DFT (PBEsol) predicts that the (010) surface of Mn2Fe2Co (Fmmm) (7.9 Å film) has a density of states within about 0.2 eV of the Fermi level of 1.570 states/eV per atom, a spin polarisation near the Fermi level of 15.49 % and a largest spin moment on one atom of 2.731 μB.
DFT-LDA predicts that the (010) monoclinic Au7Ag5 surface (C2/m, no. 12) (8.6 Å thick layer) (remark: doubtful) has a density of states within about 0.2 eV of the Fermi level of 0.327 states/eV per atom.
DFT (PBEsol) predicts that tetragonal DyCu2Si2 (I4/mmm, no. 139) has a density of states within about 0.2 eV of the Fermi level of 1.613 states/eV per atom, a spin polarisation near the Fermi level of -83.63 % and a largest spin moment on one atom of 4.733 μB. Measurements on it find an ordered moment of 8.3 μB (for Dy).
DFT-LDA predicts that a (110)-cut slab of RhZn (thickness of about 10 Å, with substitution of the outermost Rh by Au) (remark: doubtful) has a density of states within about 0.2 eV of the Fermi level of 0.417 states/eV per atom.
hybrid DFT (HSE06) predicts that MgTi5 (P-6m2) has a density of states within about 0.2 eV of the Fermi level of 0.522 states/eV per atom.
r2SCAN+SOC gives Bi3Te2Se2 (C2/m) a density of states within about 0.2 eV of the Fermi level of 0.334 states/eV per atom.
MS-B86bl gives the (11-20) trigonal ZrTi3C2S2 surface (P3m1, no. 156) (8.1 Å thick layer) a density of states within about 0.2 eV of the Fermi level of 0.445 states/eV per atom.
hybrid DFT (HSE06) predicts that DyCo2Ge2 (I4/mmm) has a density of states within about 0.2 eV of the Fermi level of 0.236 states/eV per atom, a spin polarisation near the Fermi level of -2.13 % and a largest spin moment on one atom of 5.052 μB.
hybrid DFT (HSE06) gives a (101) film of Ti2WSi2 (about 11 Å thick (on the ordered crystal's own axes)) a density of states within about 0.2 eV of the Fermi level of 0.344 states/eV per atom.
hybrid DFT (HSE06) gives the (10-10) trigonal Co2Ga2Ge surface (P-3m1, no. 164) (3.4 Å thick layer) a density of states within about 0.2 eV of the Fermi level of 0.424 states/eV per atom.
TASK gives tetragonal RhIn4 (P4/mmm, no. 123) a density of states within about 0.2 eV of the Fermi level of 0.460 states/eV per atom.
hybrid DFT (HSE06) predicts that the (100) tetragonal CaIrSn3 surface (I4mm, no. 107) (7.1 Å thick layer) (remark: doubtful: the cells may differ in a second way, such as a distortion that only some of them made, so their differences needn't come from the stated change) has a density of states within about 0.2 eV of the Fermi level of 0.382 states/eV per atom.
DFT (PBEsol) predicts that the (010) orthorhombic TaFeGe surface (Pnma, no. 62) (5.7 Å thick layer) has a density of states within about 0.2 eV of the Fermi level of 0.708 states/eV per atom.
hybrid DFT (HSE06) predicts that a (010) film of ScHf5C6 (about 10 Å thick ({110} on the underlying cubic axes), with Ta for the outermost Hf) has a density of states within about 0.2 eV of the Fermi level of 0.354 states/eV per atom.
DFT (r2SCAN) gives the (11-20) hexagonal Y2PTe surface (P63/mmc, no. 194) (6.1 Å thick layer) a density of states within about 0.2 eV of the Fermi level of 0.573 states/eV per atom.
DFT (PBEsol) gives the (110) eta-manganese(II) nitride surface (I4/mmm, no. 139) (7.9 Å thick layer) (remark: not the ground state) a density of states within about 0.2 eV of the Fermi level of 0.802 states/eV per atom, a spin polarisation near the Fermi level of -3.18 % and a largest spin moment on one atom of 2.180 μB.